DFT results

an adlayer of dmap on Ni(111) (0.85 nm² cell, dmap: 1-dimethylamino-2-propoxide) was studied in r2SCAN+rVV10//rev-vdW-DF2 (remark: not checked against measurements; its magnetic state may differ from rev-vdW-DF2's), where its mean formation energy per adsorbate at 3.5 per nm², referenced to CH$_4$(g), H$_2$O(g), NH$_3$(g) and H$_2$(g) equals 3.91 eV and its mean formation energy per adsorbate at 4.7 per nm², referenced to CH$_4$(g), H$_2$O(g), NH$_3$(g) and H$_2$(g) equals 4.21 eV.
an adlayer of SiH3 on Si-terminated C54-TiSi2(111) (1.36 nm² cell) was studied in optB88-vdW//rev-vdW-DF2 (remark: not checked against measurements), where its average formation energy per adsorbate with respect to SiH$_4$ and H$_2$ gases, 0.7 adsorbates/nm² equals -0.35 eV, its average formation energy per adsorbate with respect to SiH$_4$ and H$_2$ gases, 2.9 adsorbates/nm² equals -0.33 eV and its average formation energy per adsorbate with respect to SiH$_4$ and H$_2$ gases, 4.4 adsorbates/nm² equals -0.34 eV.
OH adlayer on the Rh(211) surface (cell cross-section 1.07 nm^2) was studied in r2SCAN+rVV10//rev-vdW-DF2 (remark: the slab's lower magnetic state isn't used), where its average formation energy per adsorbate with respect to H$_2$O and H$_2$ gases, 15.9 adsorbates/nm² equals -0.10 eV and its average formation energy per adsorbate with respect to H$_2$O and H$_2$ gases, 16.9 adsorbates/nm² equals -0.06 eV.
NH adlayer on the Pt(111) surface (cell cross-section 1.29 nm^2) was studied in RPBE//rev-vdW-DF2 (remark: the surface itself rearranges; at best metastable in rev-vdW-DF2; lies above a mixture of thinner and denser layers in rev-vdW-DF2), where its average formation energy per adsorbate with respect to NH$_3$ and H$_2$ gases, 12.4 adsorbates/nm² equals 2.06 eV.
a layer of C adatoms on RuSi(110) (CsCl structure, mixed Ru+Si termination) (cell cross-section 0.97 nm^2) was studied in RPBE//rev-vdW-DF2 (remark: not checked against measurements; the surface itself rearranges; lies above a mixture of thinner and denser layers in rev-vdW-DF2), where its average formation energy per adsorbate with respect to CH$_4$ and H$_2$ gases, 6.2 adsorbates/nm² equals 3.05 eV, its average formation energy per adsorbate with respect to CH$_4$ and H$_2$ gases, 8.2 adsorbates/nm² equals 3.08 eV, its average formation energy per adsorbate with respect to CH$_4$ and H$_2$ gases, 10.3 adsorbates/nm² equals 3.07 eV and its average formation energy per adsorbate with respect to CH$_4$ and H$_2$ gases, 12.3 adsorbates/nm² equals 3.09 eV.
Within rev-vdW-DF2, NH$_2$ adlayer on the Ir(211) surface (cell cross-section 1.09 nm^2) (remark: at best metastable in rev-vdW-DF2) is found to have an average formation energy per adsorbate with respect to NH$_3$ and H$_2$ gases, 14.6 adsorbates/nm² of 0.06 eV.
Within RPBE//rev-vdW-DF2, an adlayer of NH$_2$ on Si-terminated PtSi(011) (axes b < a < c) (cell cross-section 1.58 nm^2) (remark: not checked against measurements; lies above a mixture of thinner and denser layers in rev-vdW-DF2) is found to have an average formation energy per adsorbate with respect to NH$_3$ and H$_2$ gases, 5.7 adsorbates/nm² of -0.67 eV and an average formation energy per adsorbate with respect to NH$_3$ and H$_2$ gases, 6.3 adsorbates/nm² of -0.54 eV.
Within rev-vdW-DF2, CH$_3$C adlayer on the W(110) surface (cell cross-section 1.14 nm^2) (remark: the surface itself rearranges; at best metastable in rev-vdW-DF2; a forced packing, past saturation) is found to have an average formation energy per adsorbate with respect to CH$_4$ and H$_2$ gases, 12.3 adsorbates/nm² of 2.01 eV.
Within optB88-vdW//rev-vdW-DF2, CH$_3$O adlayer on the Mo(321) surface (cell cross-section 1.11 nm^2) (remark: a forced packing, past saturation) is found to have a Ē_f per adsorbate (θ = 12.6 nm⁻², zero of energy: CH$_4$(g), H$_2$O(g), H$_2$(g)) of 0.16 eV.
Within r2SCAN+rVV10//rev-vdW-DF2, layer of O adatoms on the Si-terminated (110) surface of Mo$_5$Si$_3$ (cell cross-section 1.01 nm^2) (remark: not checked against measurements; the surface itself rearranges; at best metastable in rev-vdW-DF2) is found to have an average formation energy per adsorbate at a coverage of 23.9 nm⁻², relative to gas-phase O$_2$ of -3.45 eV.
the (CH$_3$)$_3$CN/MoSi$_2$(110) adlayer (tetragonal, Mo/Si-terminated substrate) (cell cross-section 1.25 nm^2) was studied in rev-vdW-DF2 (remark: not checked against measurements), where its Ē_f per adsorbate (θ = 0.8 nm⁻², zero of energy: CH$_4$(g), NH$_3$(g), H$_2$(g)) equals 1.22 eV, its Ē_f per adsorbate (θ = 1.6 nm⁻², zero of energy: CH$_4$(g), NH$_3$(g), H$_2$(g)) equals 1.35 eV, its Ē_f per adsorbate (θ = 2.4 nm⁻², zero of energy: CH$_4$(g), NH$_3$(g), H$_2$(g)) equals 1.46 eV and its Ē_f per adsorbate (θ = 3.2 nm⁻², zero of energy: CH$_4$(g), NH$_3$(g), H$_2$(g)) equals 1.65 eV.
an adlayer of acac on the Al/Co-terminated CoAl(110) surface (0.91 nm² cell, acac: acetylacetonate) was studied in optB88-vdW//rev-vdW-DF2 (remark: not checked against measurements; the surface itself rearranges), where its Ē_f per adsorbate (θ = 3.3 nm⁻², zero of energy: CH$_4$(g), H$_2$O(g), H$_2$(g)) equals 3.57 eV.
Within rev-vdW-DF2, an adlayer of CN on Si-terminated CoSi2(111) (1.12 nm² cell) (remark: not checked against measurements; at best metastable in rev-vdW-DF2) is found to have a Ē_f per adsorbate (θ = 9.9 nm⁻², zero of energy: CH$_4$(g), NH$_3$(g), H$_2$(g)) of 2.79 eV.
an adlayer of NH on Sc/Si-terminated ScSi(010) (axes c < a < b) (1.16 nm² cell) was studied in optB88-vdW//rev-vdW-DF2 (remark: not checked against measurements; the surface itself rearranges), where its average formation energy per adsorbate with respect to NH$_3$ and H$_2$ gases, 8.6 adsorbates/nm² equals -0.73 eV and its average formation energy per adsorbate with respect to NH$_3$ and H$_2$ gases, 10.3 adsorbates/nm² equals -0.76 eV.
Within r2SCAN+rVV10//rev-vdW-DF2, an atomic Br adlayer on Si-terminated TiSi(210) (b < c < a) (cell cross-section 0.97 nm^2) (remark: not checked against measurements; at best metastable in rev-vdW-DF2; lies above a mixture of thinner and denser layers in rev-vdW-DF2) is found to have an average formation energy per adsorbate at a coverage of 11.3 nm⁻², relative to gas-phase Br$_2$ of -1.10 eV.
Within r2SCAN+rVV10//rev-vdW-DF2, C$_2$H$_5$/γ-TiAl(110) (Al-terminated) (cell cross-section 1.37 nm^2) (remark: not checked against measurements; the slab's lower magnetic state isn't used) is found to have an average formation energy per adsorbate with respect to CH$_4$ and H$_2$ gases, 0.7 adsorbates/nm² of 1.42 eV.
Within RPBE//rev-vdW-DF2, an adlayer of atomic C on Al-terminated Al3Ta(110) (1.4 nm² cell) (remark: not checked against measurements) is found to have an average formation energy per adsorbate with respect to CH$_4$ and H$_2$ gases, 0.7 adsorbates/nm² of 2.93 eV.
adsorbed N atoms on the Ni-terminated δ-Ni$_2$Si(100) facet (b < a < c setting) (cell cross-section 1.05 nm^2) was studied in rev-vdW-DF2 (remark: not checked against measurements; the surface itself rearranges; at best metastable in rev-vdW-DF2; may be far too high, as forms that rebuild the surface were set aside), where its average formation energy per adsorbate at a coverage of 11.5 nm⁻², relative to gas-phase N$_2$ equals 0.70 eV.
Within rev-vdW-DF2, OH adlayer on Si-terminated Mo$_3$Si(110) (cell cross-section 1.35 nm^2) (remark: not checked against measurements; lies above a mixture of thinner and denser layers in rev-vdW-DF2) is found to have an average formation energy per adsorbate with respect to H$_2$O and H$_2$ gases, 3.0 adsorbates/nm² of -0.85 eV and an average formation energy per adsorbate with respect to H$_2$O and H$_2$ gases, 5.9 adsorbates/nm² of -0.84 eV.
Within r2SCAN+rVV10//rev-vdW-DF2, an adlayer of NH2 on Co/Si-terminated CoSi(100) (1.17 nm² cell) (remark: not checked against measurements; the surface itself rearranges; at best metastable in rev-vdW-DF2; a forced packing, past saturation; the slab's lower magnetic state isn't used) is found to have an average formation energy per adsorbate with respect to NH$_3$ and H$_2$ gases, 16.2 adsorbates/nm² of 0.34 eV.
an adlayer of OH on Si-terminated NbSi2(10-12) (1.53 nm² cell) was studied in optB88-vdW//rev-vdW-DF2 (remark: not checked against measurements), where its average formation energy per adsorbate with respect to H$_2$O and H$_2$ gases, 0.7 adsorbates/nm² equals -1.30 eV, its average formation energy per adsorbate with respect to H$_2$O and H$_2$ gases, 2.0 adsorbates/nm² equals -1.29 eV and its average formation energy per adsorbate with respect to H$_2$O and H$_2$ gases, 3.9 adsorbates/nm² equals -1.20 eV.
Within r2SCAN+rVV10//rev-vdW-DF2, CH adlayer on the Co(0001) surface (cell cross-section 0.85 nm^2) (remark: not checked against measurements; its magnetic state may differ from rev-vdW-DF2's; the program warned about an electronic state) is found to have an average formation energy per adsorbate with respect to CH$_4$ and H$_2$ gases, 9.4 adsorbates/nm² of 1.37 eV and an average formation energy per adsorbate with respect to CH$_4$ and H$_2$ gases, 11.8 adsorbates/nm² of 1.50 eV.
the (001) facet of θ-CuAl$_2$, Al-terminated, with adsorbed NH (cell cross-section 1.46 nm^2) was studied in r2SCAN+rVV10//rev-vdW-DF2 (remark: not checked against measurements), where its average formation energy per adsorbate with respect to NH$_3$ and H$_2$ gases, 0.7 adsorbates/nm² equals -1.44 eV, its average formation energy per adsorbate with respect to NH$_3$ and H$_2$ gases, 2.7 adsorbates/nm² equals -1.60 eV and its average formation energy per adsorbate with respect to NH$_3$ and H$_2$ gases, 5.5 adsorbates/nm² equals -1.63 eV.
Within r2SCAN+rVV10//rev-vdW-DF2, an adlayer of Al(CH3) on Al/Ir-terminated IrAl(110) (1.02 nm² cell) (remark: not checked against measurements) is found to have an integral formation energy per adsorbate at 1.0 nm⁻², Al(s)/CH$_4$(g)/H$_2$(g) references of -1.43 eV, an integral formation energy per adsorbate at 2.9 nm⁻², Al(s)/CH$_4$(g)/H$_2$(g) references of -1.42 eV, an integral formation energy per adsorbate at 3.9 nm⁻², Al(s)/CH$_4$(g)/H$_2$(g) references of -1.35 eV, an integral formation energy per adsorbate at 5.9 nm⁻², Al(s)/CH$_4$(g)/H$_2$(g) references of -1.32 eV, an integral formation energy per adsorbate at 6.8 nm⁻², Al(s)/CH$_4$(g)/H$_2$(g) references of -1.21 eV and an integral formation energy per adsorbate at 7.8 nm⁻², Al(s)/CH$_4$(g)/H$_2$(g) references of -1.05 eV.
Within optB88-vdW//rev-vdW-DF2, an adlayer of dmpd on Ru(0001) (1.59 nm² cell, dmpd: 2,4-dimethylpentadienyl) (remark: not checked against measurements; lies above a mixture of thinner and denser layers in rev-vdW-DF2) is found to have an average formation energy per adsorbate with respect to CH$_4$ and H$_2$ gases, 3.1 adsorbates/nm² of 5.45 eV.
Within rev-vdW-DF2, C-adsorbed IrSi(011) (Si termination, axis order b < a < c) (cell cross-section 1.57 nm^2) (remark: not checked against measurements; the surface itself rearranges; at best metastable in rev-vdW-DF2) is found to have an average formation energy per adsorbate with respect to CH$_4$ and H$_2$ gases, 10.2 adsorbates/nm² of 2.90 eV, an average formation energy per adsorbate with respect to CH$_4$ and H$_2$ gases, 10.8 adsorbates/nm² of 2.91 eV and an average formation energy per adsorbate with respect to CH$_4$ and H$_2$ gases, 11.4 adsorbates/nm² of 2.96 eV.
the (110) facet of RuAl, Al/Ru-terminated, with adsorbed CHC (cell cross-section 1.01 nm^2) was studied in RPBE//rev-vdW-DF2 (remark: not checked against measurements; at best metastable in rev-vdW-DF2; a forced packing, past saturation), where its average formation energy per adsorbate with respect to CH$_4$ and H$_2$ gases, 8.9 adsorbates/nm² equals 3.93 eV.
an adlayer of atomic N on Mo/N-terminated β-Mo2N(001) (cell cross-section 1.08 nm^2) was studied in r2SCAN+rVV10//rev-vdW-DF2 (remark: not checked against measurements; the surface itself rearranges; a forced packing, past saturation), where its average formation energy per adsorbate at a coverage of 17.6 nm⁻², relative to gas-phase N$_2$ equals -0.24 eV.
the (110) facet of NiAl, Al/Ni-terminated, with adsorbed CH$_3$O (cell cross-section 0.94 nm^2) was studied in RPBE//rev-vdW-DF2 (remark: not checked against measurements), where its Ē_f per adsorbate (θ = 1.1 nm⁻², zero of energy: CH$_4$(g), H$_2$O(g), H$_2$(g)) equals 0.98 eV, its Ē_f per adsorbate (θ = 3.2 nm⁻², zero of energy: CH$_4$(g), H$_2$O(g), H$_2$(g)) equals 0.97 eV, its Ē_f per adsorbate (θ = 4.3 nm⁻², zero of energy: CH$_4$(g), H$_2$O(g), H$_2$(g)) equals 0.97 eV, its Ē_f per adsorbate (θ = 5.3 nm⁻², zero of energy: CH$_4$(g), H$_2$O(g), H$_2$(g)) equals 1.02 eV, its Ē_f per adsorbate (θ = 6.4 nm⁻², zero of energy: CH$_4$(g), H$_2$O(g), H$_2$(g)) equals 1.04 eV and its Ē_f per adsorbate (θ = 7.5 nm⁻², zero of energy: CH$_4$(g), H$_2$O(g), H$_2$(g)) equals 1.09 eV.
Within RPBE//rev-vdW-DF2, an adlayer of CH2CHCH2 on Ni/Si-terminated NiSi(010) (axes b < a < c) (1.16 nm² cell) (remark: not checked against measurements; lies above a mixture of thinner and denser layers in rev-vdW-DF2) is found to have an average formation energy per adsorbate with respect to CH$_4$ and H$_2$ gases, 6.1 adsorbates/nm² of 3.95 eV.
(10-11)-oriented, nitrogen-terminated epsilon-phase TaN with an atomic fluorine overlayer (cell cross-section 1.12 nm^2) was studied in r2SCAN+rVV10//rev-vdW-DF2 (remark: not checked against measurements; the surface itself rearranges), where its average formation energy per adsorbate at a coverage of 14.3 nm⁻², relative to gas-phase F$_2$ equals -4.36 eV.
Within RPBE//rev-vdW-DF2, an adlayer of hfac on Cu(111) (1.41 nm² cell, hfac: hexafluoroacetylacetonate) (remark: not checked against measurements; lies above a mixture of thinner and denser layers in rev-vdW-DF2) is found to have a mean formation energy per adsorbate at 1.4 per nm², referenced to H$_2$O(g), CH$_4$(g), HF(g) and H$_2$(g) of 12.19 eV.